Computed values

Crystal & Space group & Case & Method & Result \\
\hline
Co1 Ge2 V1 & P4/nmm & (001) biaxial strain, ε = -0.5% & SevenNet-l3i5 (machine-learned potential) & strain energy Es 0.494 meV atom⁻¹; mean in-plane stress (negative in compression) -1.139 GPa \\
Mo1 O6 Sr3 & P2₁/c & (100) biaxial strain, ε = -2% & r²SCAN & strain energy Es 5.681 meV atom⁻¹; mean in-plane stress (negative in compression) -2.847 GPa \\
Co6 Si6 Zr1 & P6/mmm & +2.25% shear deformation between [1-100] and [0001] & MACE-MPA-0 (machine-learned potential) & strain energy Es 1.723 meV atom⁻¹; shearing stress 2.039 GPa \\
TiNi3Ge2 & P63/mmc & -2.4% uniaxial strain along [0001], other dimensions held & SevenNet-0 (machine-learned potential) & strain energy Es 4.901 meV atom⁻¹; applied uniaxial stress (σ > 0 for tension) -5.300 GPa \\
cubic Mn3Ga & Fm-3m & +2% biaxial strain in the (111) plane & MACE-MPA-0 (machine-learned potential) & strain energy Es 9.907 meV atom⁻¹; mean in-plane stress (negative in compression) 6.177 GPa \\
YScNb3C4 & Cm & -2.4% biaxial strain in the (001) plane & PET-OMAD-S (machine-learned potential) & strain energy Es 20.53 meV atom⁻¹; mean in-plane stress (negative in compression) -10.59 GPa \\
Al2 Co1 Ga1 & Cmcm & (010) in-plane biaxial strain of -3%, no out-of-plane cell relaxation & PET-OMat-S (machine-learned potential) & strain energy Es 19.08 meV atom⁻¹; mean in-plane stress (negative in compression) -7.696 GPa \\
Co12 Mo2 Ta1 W1 & P-6m2 & (0001) biaxial strain, ε = +1% & EAM (force field) & strain energy Es 2.579 meV atom⁻¹; mean in-plane stress (negative in compression) 3.314 GPa \\
Pb3 Se2 Sn1 Te2 & P4/mmm & +1.5% axial strain in the [110] direction & r²SCAN & strain energy Es 2.522 meV atom⁻¹; applied uniaxial stress (σ > 0 for tension) 1.679 GPa \\
CdO & Fm-3m & +0.75% uniaxial strain along [001] & DFT-LDA & strain energy Es 0.324 meV atom⁻¹; applied uniaxial stress (σ > 0 for tension) 1.075 GPa \\
Cd1 Pb6 Se8 Sn1 & P2/m & -1% axial strain in the [100] direction & BEEF-vdW & strain energy Es 0.487 meV atom⁻¹; applied uniaxial stress (σ > 0 for tension) -0.495 GPa \\
Cu1 Sc1 Se1 Te1 & R3m & -1.5% axial strain in the [11-20] direction & MACE-MPA-0 (machine-learned potential) & strain energy Es 0.653 meV atom⁻¹; applied uniaxial stress (σ > 0 for tension) -0.502 GPa \\